First-principles data

compound & symmetry & system & method & result \\
\hline
La2CuAlS5 & Cmc21 & at 300 K & DFT (r2SCAN) & v_median of heat carriers along the axis of largest κ 1.7 km/s; median lifetime of heat-carrying phonons along the direction of highest thermal conductivity 4.7 ps \\
barium vanadium sulfide & Cc & temperature: 600 K & DFT (r2SCAN) & median heat-carrier speed in the least thermally conductive direction 1.5 km/s; median relaxation time τ of the heat carriers in the most thermally resistive direction 3.7 ps \\
NaZnHSe & R-3m & at 300 K & DFT (r2SCAN) & median heat-carrier speed in the least thermally conductive direction 1.4 km/s; median relaxation time τ of the heat carriers in the most thermally resistive direction 7.8 ps \\
FeIn₂PuO₈ & Cmmm & temperature: 300 K & r2SCAN+U & median heat-carrier speed in the least thermally conductive direction 1.8 km/s; median relaxation time τ of the heat carriers in the most thermally resistive direction 5.8 ps \\
Al2SeS2 & C2/m & at 300 K & r2SCAN+rVV10 & v_median of heat carriers along the axis of largest κ 2.5 km/s; median lifetime of heat-carrying phonons along the direction of highest thermal conductivity 4.0 ps \\
LaScSe₃ & Pnma & temperature: 300 K & r2SCAN+rVV10 & v_median of heat carriers along the axis of largest κ 1.3 km/s; median lifetime of heat-carrying phonons along the direction of highest thermal conductivity 4.6 ps \\
Sr₂Fe₃O₃Se₂ & Pbam & temperature: 300 K & DFT (r2SCAN) & v_median of heat carriers along the axis of largest κ 2.2 km/s; median lifetime of heat-carrying phonons along the direction of highest thermal conductivity 2.9 ps \\
CsAuTe & Pmma & at 300 K & r2SCAN+rVV10 & v_median of heat carriers along the axis of largest κ 0.91 km/s; median lifetime of heat-carrying phonons along the direction of highest thermal conductivity 3.3 ps \\
MgSb₂Te₄ & R3̄m & temperature: 300 K & r2SCAN+rVV10 & median heat-carrier speed in the least thermally conductive direction 0.83 km/s; median relaxation time τ of the heat carriers in the most thermally resistive direction 32 ps \\
PdSiSeS2 & C2/m & at 300 K & r2SCAN+rVV10 & median heat-carrier speed in the least thermally conductive direction 1.1 km/s; median relaxation time τ of the heat carriers in the most thermally resistive direction 33 ps \\
WTe2 & P-6m2 & at 300 K & r2SCAN+rVV10 & v_median of heat carriers along the axis of largest κ 1.8 km/s; median lifetime of heat-carrying phonons along the direction of highest thermal conductivity 59 ps \\
KGeON & Pca2₁ & temperature: 300 K & DFT (r2SCAN) & v_median of heat carriers along the axis of largest κ 2.8 km/s; median lifetime of heat-carrying phonons along the direction of highest thermal conductivity 8.2 ps \\
RbFe₂Se₃ & Cmcm & temperature: 300 K & r2SCAN+rVV10 & v_median of heat carriers along the axis of largest κ 1.2 km/s; median lifetime of heat-carrying phonons along the direction of highest thermal conductivity 3.6 ps \\
ordered Hf₀.₅Ti₀.₅S₂ & P2/m & temperature: 300 K & r2SCAN+rVV10 & v_median of heat carriers along the axis of largest κ 2.7 km/s; median lifetime of heat-carrying phonons along the direction of highest thermal conductivity 7.0 ps \\
Cs₂MnTe₂ & Ibam & temperature: 300 K & r2SCAN+rVV10 & v_median of heat carriers along the axis of largest κ 1.2 km/s; median lifetime of heat-carrying phonons along the direction of highest thermal conductivity 7.2 ps \\
PdPtTeO₆ & P3̄1c & temperature: 300 K & DFT (r2SCAN) & v_median of heat carriers along the axis of largest κ 2.3 km/s; median lifetime of heat-carrying phonons along the direction of highest thermal conductivity 27 ps \\